Calculated properties

When the Ge(100)/c-BN(100) interface is calculated with r2SCAN+rVV10, the shortest interfacial contact distance is 1.91 Å.
We ran r2SCAN on Fe4CoGe2 (#166) and found that its width of the hyperbolic frequency range is 0.00 eV.
When a C dopant on a Ga site in RuGa2 (#70) is calculated with DD-RSH-CAM, the charge-state transition level (0/-1) referenced to the VBM is 0.00 eV and the charge-state transition level (0/-1) under the CBM is 0.32 eV.
When the Ti5Te4(100)/Sc4C3(110) interface is calculated with r2SCAN+rVV10, the interface dipole barrier is 0.52 eV.
When a Mg dopant on a Sc site in pretulite (scandium orthophosphate) (in the growth that favours it most) is calculated with r2SCAN with HSE06 band edges (remark: further charges may be stable), the E_form (E_F at midgap) is -0.15 eV.
When NaLi3Pa2S6 (C2/m) is calculated with r2SCAN, the E_hull is 45 meV per atom.
When Fe2NiPt3 (#65) is calculated with r2SCAN, the minimum Drude plasma frequency over polarization directions is 5.79 eV and the lowest bulk plasmon energy is 23.29 eV.
When AgAuBi6 (#148) is calculated with r2SCAN+rVV10, the gold electric field gradient (V_zz) is 11.8 ×10²¹ V/m², the asymmetry parameter η of the Au EFG tensor is 0.00, the magnitude of C_Q(Au) is 156 MHz and the frequency of the uppermost Au NQR line is 78.2 MHz.